We ran DFT-r2SCAN on Al4RhSrSi2 in P4/mmm and found that its bulk modulus B0 is 95 GPa.

When SnRhTh in P-62m is calculated with DFT (LDA), the bulk modulus B0 is 142 GPa.

We ran r²SCAN+rVV10 on ZrSc2N3 in Immm and found that its bulk modulus B0 is 235 GPa.

When GaHf2N in P6_3/mmc is calculated with DFT-PBEsol, the bulk modulus B0 is 172 GPa.